{"formula": "Br adsorbed on free-standing single-layer 2H-MoSe2", "xc": "DFT-HSE06", "remark": "such values missed their lab check", "charge-state transition level (0/-) referenced to the VBM [eV]": 1.05, "charge-state transition level (0/-) under the CBM [eV]": 0.92, "absolute (0/-1) transition level (vacuum level = 0) [eV]": -4.67}
{"formula": "adsorbed Cl atom on free-standing monolayer 2H-WS2 under 2% biaxial compressive strain", "xc": "r2SCAN+rVV10", "remark": "such values missed their lab check", "charge-state transition level (+/0) referenced to the VBM [eV]": -0.09, "charge-state transition level (+/0) under the CBM [eV]": 2.19, "absolute (+1/0) transition level (vacuum level = 0) [eV]": -5.95, "charge-state transition level (0/-) referenced to the VBM [eV]": 1.03, "charge-state transition level (0/-) under the CBM [eV]": 1.08, "absolute (0/-1) transition level (vacuum level = 0) [eV]": -4.84}
{"formula": "monoclinic BiSbTe3", "sg": "P2/m", "case": "F_{i}, ordered phase of the alloy", "xc": "DD-RSH-CAM", "remark": "an unsure finite-size correction; a lower state may be missing; spin-orbit coupling matters here, and is left out; a charge may not be stable; this method missed its lab check", "charge-state transition level (+/-) referenced to the VBM [eV]": 0.01, "charge-state transition level (+/-) under the CBM [eV]": 0.46}
{"formula": "single chlorine atom adsorbed on a suspended BiOCl monolayer", "xc": "dielectric-dependent range-separated hybrid r2SCAN", "remark": "the same atoms are lower as another defect; such values missed their lab check", "charge-state transition level (+/0) referenced to the VBM [eV]": 0.89, "charge-state transition level (+/0) under the CBM [eV]": 4.04, "absolute (+1/0) transition level (vacuum level = 0) [eV]": -7.92}
{"formula": "alpha-Al2O3", "sg": "R-3c", "case": "Hf on Al's site next to Zn on Al's site, in its lowest form at each charge", "xc": "DFT-HSE06", "remark": "its two charges lie on unlike sites or axes; not checked against measurements", "charge-state transition level (0/-) referenced to the VBM [eV]": 7.34, "pressure coefficient of ε(0/-1) − EV [meV/GPa]": 12, "d(EC − ET)/dp, 0/-1 level [meV/GPa]": 40}
{"formula": "4H-SiC", "case": "Ge_{Si}–Mg_{Si} pair, first defect on the hexagonal (h) and second on the cubic (k) Si site, net magnetic moment 3 μB when the charge is +1 and 2 μB when it is 0", "xc": "DD-r2SCAN", "remark": "the pair isn't bound at some charges", "charge-state transition level (+/0) referenced to the VBM [eV]": 0.47, "charge-state transition level (+/0) under the CBM [eV]": 3.03}
{"formula": "adatom of Ni on free-standing puckered monolayer SnS", "xc": "DFT-HSE06", "remark": "the defect holds the carrier little better than the perfect sheet does; the same atoms are lower as another defect; an unsure charge correction; a charge is only barely stable; such values missed their lab check", "charge-state transition level (2+/+) referenced to the VBM [eV]": 0.02, "charge-state transition level (2+/+) under the CBM [eV]": 2.21, "absolute (+2/+1) transition level (vacuum level = 0) [eV]": -5.19}
{"formula": "cubic ordered Mg0.25Zn0.75Se", "sg": "P-43m", "case": "Ni_{Zn}, ordered phase of the alloy", "xc": "r2SCAN with HSE06 band edges", "remark": "less sure for a partly filled d or f shell; the host's gap may be too narrow; this method missed its lab check", "charge-state transition level (+/0) referenced to the VBM [eV]": 0.40, "charge-state transition level (+/0) under the CBM [eV]": 2.24, "charge-state transition level (0/-) referenced to the VBM [eV]": 2.04, "charge-state transition level (0/-) under the CBM [eV]": 0.60}
{"formula": "InAl7N8", "sg": "Cm", "case": "Pd on In's site, an ordered alloy", "xc": "DFT-HSE06", "remark": "less sure for a partly filled d or f shell; a charge may not be stable; the host's gap may be too narrow", "charge-state transition level (2+/+) referenced to the VBM [eV]": 0.22, "charge-state transition level (2+/+) under the CBM [eV]": 4.32, "charge-state transition level (2-/3-) referenced to the VBM [eV]": 4.33, "charge-state transition level (2-/3-) under the CBM [eV]": 0.21}
{"formula": "YAl3N4", "sg": "Cm", "case": "Pt on Y's site, an ordered alloy", "xc": "DD-RSH-CAM", "remark": "spin-orbit coupling matters here, and is left out; less sure for a partly filled d or f shell", "charge-state transition level (-/2-) referenced to the VBM [eV]": 3.36, "charge-state transition level (-/2-) under the CBM [eV]": 0.90}
{"formula": "Ge4Se3S", "sg": "P-1", "case": "interstitial Co, an ordered alloy", "xc": "DD-RSH-CAM", "remark": "a lower state may be missing; a less sure level; may be too deep; less sure for a partly filled d or f shell; a charge may not be stable; this method missed its lab check", "charge-state transition level (+/0) referenced to the VBM [eV]": 1.13, "charge-state transition level (+/0) under the CBM [eV]": 0.28}
{"formula": "Si", "case": "Zn_{Si}–Co_{i} pair, N↑ − N↓ equivalent to 1 μB at q = 0 and 2 μB at q = -1", "xc": "HISS", "remark": "the spin is unsure; this method missed its lab check", "charge-state transition level (0/-) referenced to the VBM [eV]": 0.52, "charge-state transition level (0/-) under the CBM [eV]": 0.90}
{"formula": "cubic Sc2O3", "case": "Be_{Sc}, 24d site, 6-fold O coordination, mean distance 2.12 Å", "xc": "r2SCAN with HSE06 band edges", "remark": "a charge may not be stable; the host's gap may be too narrow; the carriers probably lie mostly on the host's atoms; this method missed its lab check", "charge-state transition level (3+/2+) referenced to the VBM [eV]": 0.64, "charge-state transition level (3+/2+) under the CBM [eV]": 5.05, "charge-state transition level (2+/+) referenced to the VBM [eV]": 0.84, "charge-state transition level (2+/+) under the CBM [eV]": 4.86}
{"formula": "GaAs", "case": "Na_{Ga}, N↑ − N↓ equivalent to 1 μB at q = -1 and 0 μB at q = -2", "xc": "DD-r2SCAN", "charge-state transition level (-/2-) referenced to the VBM [eV]": 0.52, "charge-state transition level (-/2-) under the CBM [eV]": 0.83}
{"formula": "rhombohedral LaAlO3", "sg": "R-3c", "case": "As on La's site", "xc": "G₀W₀@r2SCAN + r2SCAN relaxation energies", "remark": "r2SCAN misplaces the host's 4f levels; the host's gap may be too narrow; not converged with the cell's size; not checked against measurements", "charge-state transition level (0/-) referenced to the VBM [eV]": 4.44, "charge-state transition level (-/2-) referenced to the VBM [eV]": 4.84}
{"formula": "hafnon (HfSiO4)", "case": "Y_{Hf}–H_{i} pair, ground-state configuration in each charge state", "xc": "HSEsol", "remark": "the pair may not be bound; not checked against measurements", "charge-state transition level (0/2-) referenced to the VBM [eV]": 5.19, "pressure coefficient of ε(0/-2) − EV [meV/GPa]": 8, "d(EC − ET)/dp, 0/-2 level [meV/GPa]": 15}
{"formula": "interstitial B inside the layer in free-standing monolayer 1T-HfS2", "xc": "r2SCAN+rVV10 + SOC", "remark": "a carrier spreads over the cell; such values missed their lab check", "charge-state transition level (+/0) referenced to the VBM [eV]": 1.30, "charge-state transition level (+/0) under the CBM [eV]": 0.26, "absolute (+1/0) transition level (vacuum level = 0) [eV]": -5.34, "charge-state transition level (0/-) referenced to the VBM [eV]": 1.64, "charge-state transition level (0/-) under the CBM [eV]": -0.08, "absolute (0/-1) transition level (vacuum level = 0) [eV]": -5.00}
{"formula": "wurtzite AlN", "sg": "P63mc", "case": "O on N's site, net spin 1 μB at charge 0 and 0 μB at charge -1", "xc": "DD-r2SCAN", "remark": "one charge is never the lowest (negative U)", "charge-state transition level (0/-) referenced to the VBM [eV]": 5.62, "charge-state transition level (0/-) under the CBM [eV]": 1.02}
{"formula": "cubic C", "sg": "Fd-3m", "case": "Va_{C}–Va_{C} pair, N↑ − N↓ equivalent to 1 μB at q = -1 and 0 μB at q = -2", "xc": "DFT-HSE06", "remark": "the spin is unsure; may be a broken-symmetry spin state", "charge-state transition level (-/2-) referenced to the VBM [eV]": 3.08, "charge-state transition level (-/2-) under the CBM [eV]": 2.22}
{"formula": "monoclinic InGaZnO4", "sg": "P2/m", "case": "Al_{Ga}–O_{i} pair, ordered cations, spin moment of 0 μB in the +2 charge state and 1 μB in the +1 charge state", "xc": "DFT-HSE06", "charge-state transition level (2+/+) referenced to the VBM [eV]": 0.44, "charge-state transition level (2+/+) under the CBM [eV]": 2.58}
{"formula": "ZnO", "case": "Ga_{Zn}–Va_{Zn} pair, ground-state configuration in each charge state", "xc": "DFT-HSE06", "remark": "not checked against measurements", "charge-state transition level (+/0) referenced to the VBM [eV]": 0.47, "pressure coefficient of ε(+1/0) − EV [meV/GPa]": -21, "d(EC − ET)/dp, +1/0 level [meV/GPa]": 37}
{"formula": "an extra Co atom in amorphous LaAlO3", "case": "mean over cells' lowest sites", "xc": "HSE06 on r2SCAN geometries", "remark": "not checked against measurements; a learned potential made the glass", "charge-state transition level (3+/2+) referenced to the VBM [eV]": 1.31, "charge-state transition level (2+/+) referenced to the VBM [eV]": 3.56, "charge-state transition level (+/0) referenced to the VBM [eV]": 4.05}
{"formula": "interstitial W in amorphous Si4O5N2", "case": "lowest-energy site per supercell, averaged over supercells", "xc": "DFT-r2SCAN", "remark": "not checked against measurements; a learned potential made the glass; inside a band", "charge-state transition level (3+/2+) referenced to the VBM [eV]": -0.01}
{"formula": "cuprite Cu2O", "case": "Si_{O}", "xc": "G₀W₀@r2SCAN + r2SCAN relaxation energies", "remark": "spin-orbit coupling matters here, and is left out; a charge may not be stable; not converged with the cell's size; not checked against measurements", "charge-state transition level (0/-) referenced to the VBM [eV]": 1.23}